Computed values

Task: estimate the r2SCAN+rVV10 result for B2 Cd1 O6 Pt1 [R-3].
Answer: magnetic moment per atom 0.0 Bohr magnetons per atom

Task: estimate the r²SCAN result for As1 Bi1 Zr2 [P6_3/mmc].
Answer: calculated VBM–CBM gap 0.0 eV

Q: What does r2SCAN+rVV10 give for RbK2GaBi2 [Ibam]?
A: The ρ is 4.40 g/cm3, the ΔE vs. competing phases is 33 meV atom⁻¹ and the E_coh is 2.23 eV per atom.

Task: estimate the HSE06 result for Ba1 P2 Se6 Sr1 [P2_1].
Answer: calculated minimum direct band gap 3.19 eV

Task: estimate the r2SCAN+rVV10 result for Ag1 La1 O1 Te1 [P4/nmm].
Answer: shear modulus G 35 GPa and Young's modulus of elasticity 90 GPa

Task: estimate the r2SCAN+rVV10 result for Br6 K2 Si1 [Fm-3m].
Answer: atomic volume 29 Å3/atom

Q: What does HSE06 give for Al2CrO4 [I41/amd]?
A: The spin-alignment-induced bandgap narrowing in HSE06 is 0.64 eV and the FM-state bandgap (HSE06) is 2.55 eV.

Q: What does r²SCAN give for B4 C2 Mg1 N2 [P2_12_12]?
A: The magnetic moment per atom is 0.0 Bohr magnetons per atom.

Q: What does r2SCAN+rVV10 give for Au2 Br1 Cl5 Cs2 [Cmmm]?
A: The ρ is 5.09 g/cm3, the ΔE vs. competing phases is 1 meV atom⁻¹ and the E_coh is 2.99 eV per atom.

Task: estimate the r2SCAN+rVV10 result for F2 Np1 O1 [P6_3mc].
Answer: magnetic moment per atom 0.8 Bohr magnetons per atom

Q: What does r2SCAN+rVV10 give for PbSe [P63/mmc]?
A: The calculated minimum direct band gap is 0.44 eV.
Experimentally, PbSe (rocksalt, Fm-3m) has a smallest direct gap of 0.29 eV (300 K, direct).

Q: What does an optimally tuned hybrid with spin-orbit coupling give for Bi1 K2 Mg2 Sb1 [P4/nmm]?
A: The calculated VBM–CBM gap is 1.1 eV.